Compound & Symmetry & measured & Functional & Remark & ΔHf [eV/atom] \\
\hline
GaY₃N₄ & P3m1, #156 & - & PET-MAD-S 1.6+D3(BJ) (machine-learned potential) & doubtful: it relaxed to a cell whose proportions differ from the given one's by over 8% & -1.45 \\
RuNiAl₂ & P4/mmm, #123 & - & DFT (PBEsol) & - & -0.70 \\
BaFe2HfO6 & P4/mmm & - & DFT (r2SCAN) & doubtful: it includes the strain energy of another functional's geometry & -2.16 \\
Mg3Cu2O5 & I4/mmm & - & DFT (PBE) & - & -1.86 \\
InGa3N4 & R3m & - & DFT-LDA & doubtful: it includes the strain energy of another functional's geometry & -0.58 \\
cubic CoSe₂ & - & formation enthalpy -105.5 kJ/mol (298.15 K, selected mean of calorimetric and electrochemical cell values) & DFT-LDA & doubtful: it includes the strain energy of another functional's geometry & -0.42 \\
LaYAl₂O₆ & P4/mmm, #123 & - & DFT (PBE) & - & -3.26 \\
ZrHfO4 & I-4m2 & - & MACE-MPA-0+D3(BJ) (machine-learned potential) & - & -3.64 \\
Hf₂NbO₆ & P3̄m1, #164 & - & DFT (PBE) & - & -3.07 \\
BiVSe₄ & Cmmm, #65 & - & r2SCAN+rVV10 & doubtful: it includes the strain energy of another functional's geometry & -0.32 \\
AlB₃N₄ & Imm2, #44 & - & PET-OMat-S (machine-learned potential) & doubtful: it includes the strain energy of another functional's geometry & -0.88 \\
TiMo₃S₈ & P6̄m2, #187 & - & DFT (PBE) & doubtful: it includes the strain energy of another functional's geometry & -0.93 \\
HfSi₂GeO₈ & P1̄, #2 & - & MACE-MPA-0 (machine-learned potential) & - & -2.68 \\
V₂MnNi & P4/mmm, #123 & - & DFT (PBEsol) & - & -0.15 \\
AgLiMnS₂ & I4̄m2, #119 & - & SevenNet-0 (machine-learned potential) & not the ground state & -0.41 \\
InGa3Se2S2 & P3m1 & - & PBE+D3(BJ) & - & -0.60 \\